Hf–N bond breaking by HF2⁻(aq) in the Hf(OH)3-NHHf(OH)3 cluster model of an oxidized Hf nitride surface, 3 added explicit waters, c(etchant) = 1 mol/L, via initial addition of the new group to the metal
functional: ωB97M-V/SMD//B3LYP-D4
remark: this method missed its lab check; no saddle was found, so a constrained structure stands in for it; includes the metal's uptake of water; the metal may hold too few waters; forms with a further bridge, which can be much lower, were left out
relative electronic energy of TS3 (Hf-N scission, separated reactants set to zero): -266.8 kJ mol⁻¹

OH⁻ + N(CH3)4⁺ cleavage of GeH3-H at its Ge-H bond in water, 1 M pre-complexed etchant, +3 explicit H2O, associative route
functional: ωB97M-V/SMD//B3LYP-D4
remark: this method missed its lab check; a structure keeps a stray imaginary mode
electronic energy of TS3 (H transfer) relative to the separated reactants: 69.5 kJ mol⁻¹